Calculated properties

formula	system	method	remark	result
chlorine-passivated Si(100)-2×1 surface with a single Cl on every dimer atom	surface Si atom (bonded to 3 Si, and to N of the adsorbate; 1.9 Å below the adsorbate-free surface's top heavy atom) beside reacted tBuNH2 (bonded to the surface, from which Cl came loose), coverage 0.85 × 10¹⁴ cm⁻²	r²SCAN+rVV10	other products may be lower	shortest bond length Si-Si 2.37 Å; longest bond length Si-Si 2.43 Å; bond length Si-N (to the adsorbate) 1.90 Å
Si0.5Ge0.5(100)-(2×1), with one Cl on each dimer atom	surface Si atom (bonded to 2 Si and Ge, and to O of the adsorbate; 3.4 Å below the adsorbate-free surface's top heavy atom) beside adsorbed atomic O, coverage 0.82 per nm²	r²SCAN+rVV10	one random arrangement of the alloy; a bond of the surface opens	shortest bond length Si-Si 2.36 Å; longest bond length Si-Si 2.37 Å; bond length Si-Ge 2.38 Å; bond length Si-O (to the adsorbate) 1.65 Å